DFT results

Ru(0001) (clean surface), reacted HfCp2Cl2 (split into C10H10ClHf (on Ru) and Cl (on Ru)), θ = 0.99 nm⁻²
functional: r²SCAN on r²SCAN+rVV10 geometries
remark: other products may be lower
work function of the adsorbate-covered surface: 3.39 eV

monoclinic HfO2 [P21/c], vacancy of Hf, net spin 1 μB at charge -3 and 0 μB at charge -4
functional: DD-r²SCAN
remark: one charge is never the lowest (negative U); the host also self-traps holes; such values missed their lab check
vertical emission energy for recombination of a valence band hole with the defect in charge state -4: 0.99 eV
vertical absorption energy for exciting a valence band electron to the defect at charge -3: 4.11 eV